Computed values

Q: What does DD-r2SCAN give for vanadium incorporated on the Al sublattice in 2H-AlN (net spin 2 μB at charge 0 and 3 μB at charge -1) (remark: such values missed their lab check)?
A: The full width at half maximum of the emission band at 0 K for hole capture at charge -1 is 0.64 eV.